Computed values

LDA predicts that rhombohedral NaBa3SbO6 (#167) has a volume of 15.7 A^3/atom. LDA predicts that hexagonal HfIrSn (#189) (compare: structure) has a V0 (LDA) of 18.22 A^3/atom and a formation energy in the local density approximation of -0.713 eV per atom. r2SCAN+rVV10 gives monoclinic Tl2C2O4 (#14) a sliding energy barrier of 8.61 meV/Å² and a barrier height for layer gliding (at the higher-barrier gap where there are two) of 8.61 meV/Å². r2SCAN+rVV10 predicts that a (101)-oriented tetragonal ThW2O8 surface (#87) (against: GaAs) has a semilocal IP of 9.16 eV and a semilocal electron affinity χ = E_vac − EC of 4.72 eV. r²SCAN predicts that orthorhombic SrNiSi2 (#63) has an E_form of -0.52 eV per atom. r²SCAN gives cubic YScPd2 (#225) a volume of 19.7 A^3/atom. a fit to the RPA's screening (on r2SCAN's bands) predicts that BN (F-43m) has a screening parameter of 1.66 Å⁻¹. HSE (25% exact exchange in Si, 33% in Ge) defect energies with mass action gives Ge:Ga ([Ga] = 10^20.3 cm⁻³) grown at 550 °C (remark: an upper limit) a base-10 logarithm of the compensating charge per cubic centimeter of 12.